Calculated properties

Within GGA-PBEsol, Ga2AlN3 [I-4m2] (+1.5% shear strain between [100] and [001]) is found to have a lowest optical phonon frequency at Γ (imaginary shown as negative) of 172.9 cm⁻¹, an average high-frequency dielectric constant of 5.407 and a n∞ (orientational average) of 2.325.

Within r²SCAN+D3(BJ), wurtzite AlP [P63mc] is found to have a lowest optical phonon frequency at Γ (imaginary shown as negative) of 109.8 cm⁻¹ and an average high-frequency dielectric constant of 7.373. Experimentally, AlP (zinc-blende, F-43m) has an electronic permittivity of 7.5.

Mg2ZnO3 [P-3m1] (-1.5% uniaxial strain along [0001]) was studied in PBEsol+D3(BJ), where its lowest optical phonon frequency at Γ (imaginary shown as negative) equals 153.9 cm⁻¹, its average high-frequency dielectric constant equals 3.740, its n∞ (orientational average) equals 1.934 and its optical birefringence (extraordinary minus ordinary) equals -0.031.

SnO [Pmn21] (-1.2% biaxial strain in the (010) plane) was studied in LDA, where its lowest optical phonon frequency at Γ (imaginary shown as negative) equals 99.07 cm⁻¹.

rock-salt ZnO (+1% biaxial strain in the (001) plane) was studied in r²SCAN+D3(BJ)-ATM, where its lowest optical phonon frequency at Γ (imaginary shown as negative) equals 212.6 cm⁻¹.

Al3BN4 [P-43m] was studied in GGA-PBEsol, where its lowest optical phonon frequency at Γ (imaginary shown as negative) equals 332.3 cm⁻¹, its average high-frequency dielectric constant equals 4.887, its n∞ (orientational average) equals 2.211 and its optical birefringence (extraordinary minus ordinary) equals 0.000.

InBPAs [P-4m2] was studied in PET-MAD-S 1.6 (machine-learned potential), where its lowest optical phonon frequency at Γ (imaginary shown as negative) equals 51.54 cm⁻¹.

Within PET-OMat-S (machine-learned potential), YTi3N4 [Pm-3m] is found to have a lowest optical phonon frequency at Γ (imaginary shown as negative) of 158.3 cm⁻¹.

Within LDA, γ-ZrH [P42/mmc] is found to have a lowest optical phonon frequency at Γ (imaginary shown as negative) of 143.1 cm⁻¹.

CdPbSSe [R3m] was studied in SevenNet-0 (machine-learned potential), where its lowest optical phonon frequency at Γ (imaginary shown as negative) equals 50.31 cm⁻¹.

SbAs [R3m] (+3% shear strain between [11-20] and [0001]) was studied in LDA, where its lowest optical phonon frequency at Γ (imaginary shown as negative) equals 115.9 cm⁻¹.

Within GGA-PBEsol, Hg2ZnTe3 [C2] (-1% biaxial strain in the (100) plane) is found to have a lowest optical phonon frequency at Γ (imaginary shown as negative) of 28.62 cm⁻¹.

Within PET-OMat-S (machine-learned potential), zinc-blende GaN [F-43m] (-1.2% biaxial strain in the (110) plane) is found to have a lowest optical phonon frequency at Γ (imaginary shown as negative) of 523.0 cm⁻¹.

zinc-blende GaAs [F-43m] (+1.5% biaxial strain in the (110) plane, other dimensions held) was studied in MACE-MPA-0 (machine-learned potential), where its lowest optical phonon frequency at Γ (imaginary shown as negative) equals 235.7 cm⁻¹.

Within PET-MAD-S 1.6 (machine-learned potential), LaYO3 [P3m1] (+2% biaxial strain in the (0001) plane) is found to have a lowest optical phonon frequency at Γ (imaginary shown as negative) of 107.5 cm⁻¹.

cubic Li3Bi (-0.75% uniaxial strain along [111]) was studied in GGA-PBEsol, where its lowest optical phonon frequency at Γ (imaginary shown as negative) equals 169.2 cm⁻¹.

Fe2CoPtNi4 [Pmm2] was studied in MACE-MPA-0 (machine-learned potential), where its lowest optical phonon frequency at Γ (imaginary shown as negative) equals 115.4 cm⁻¹.

Within GGA-PBE, tetragonal GeO2 (+2.25% shear strain between [100] and [001]) is found to have a lowest optical phonon frequency at Γ (imaginary shown as negative) of 151.1 cm⁻¹.

Within MACE-MPA-0 (machine-learned potential), an isolated sheet of ordered Cd0.5Zn0.5Cl2 (+1.2% biaxial strain in its plane) is found to have a lowest optical phonon frequency at Γ (imaginary shown as negative) of 45.55 cm⁻¹.

Na2Mg2CS [P4mm] was studied in GGA-PBEsol, where its lowest optical phonon frequency at Γ (imaginary shown as negative) equals 58.38 cm⁻¹.

Within GGA-PBEsol, RbAu3Se2 [P-3m1] (+3.6% biaxial strain in the (0001) plane) is found to have a lowest optical phonon frequency at Γ (imaginary shown as negative) of 33.16 cm⁻¹, an average high-frequency dielectric constant of 6.885 and a n∞ (orientational average) of 2.624.

Sr2HfZrO6 [Amm2] was studied in GGA-PBEsol, where its lowest optical phonon frequency at Γ (imaginary shown as negative) equals 12.74 cm⁻¹.

Within PET-OMAD-S (machine-learned potential), Ga4NP3 [P-4m2] (+2.25% shear strain between [100] and [001]) is found to have a lowest optical phonon frequency at Γ (imaginary shown as negative) of 80.13 cm⁻¹.

ordered Hf0.5Zr0.5O2 [I-4m2] (+1.5% shear strain between [110] and [001]) was studied in r²SCAN, where its lowest optical phonon frequency at Γ (imaginary shown as negative) equals 131.1 cm⁻¹, its average high-frequency dielectric constant equals 3.998 and its n∞ (orientational average) equals 1.999.

Within GGA-PBEsol, ZnAlPS [R3m] (on the lattice of ZnGaPS) is found to have a lowest optical phonon frequency at Γ (imaginary shown as negative) of 82.21 cm⁻¹.

Within PET-OMat-S (machine-learned potential), HfTi2VO8 [Cmm2] is found to have a lowest optical phonon frequency at Γ (imaginary shown as negative) of -80.08 cm⁻¹.

ordered InSb0.5As0.5 [P-4m2] (-1.5% uniaxial strain along [001]) was studied in MACE-MPA-0 (machine-learned potential), where its lowest optical phonon frequency at Γ (imaginary shown as negative) equals 40.74 cm⁻¹.

Within PET-OMat-S (machine-learned potential), spinel MnIn2O4 (-1.5% biaxial strain in the (001) plane) is found to have a lowest optical phonon frequency at Γ (imaginary shown as negative) of 77.63 cm⁻¹.

Within non-SCC DFTB (tight binding), quartz (SiO2) [P3121] (-0.5% biaxial strain in the (0001) plane) is found to have a lowest optical phonon frequency at Γ (imaginary shown as negative) of 113.3 cm⁻¹.

Within GGA-PBE, TiSi [Cmmm] (+0.5% uniaxial strain along [001]) is found to have a lowest optical phonon frequency at Γ (imaginary shown as negative) of 123.0 cm⁻¹.

ordered InAs0.5P0.5 [P-4m2] was studied in WC, where its lowest optical phonon frequency at Γ (imaginary shown as negative) equals 55.15 cm⁻¹.

ScB3O6 [C2] was studied in GGA-PBE, where its lowest optical phonon frequency at Γ (imaginary shown as negative) equals 141.2 cm⁻¹.